Simulation summary

rev-vdW-DF2 predicts that the band of the antisymmetric C-H stretch of CH2 bonded to C and Ru (2 modes per cell) at the reacting site after the step O-H* + Ru(EtCp)(dmpd) → O-Ru(dmpd)* + EtCpH (dmpd = 2,4-dimethylpentadienyl) on hydroxylated α-cristobalite SiO₂(101) (single silanols, 4.9 OH/nm²) (cell area 1.6 nm²) (remark: the product may have lower forms) has a ⟨d⟩ of the stretching bonds of 1.096 Å.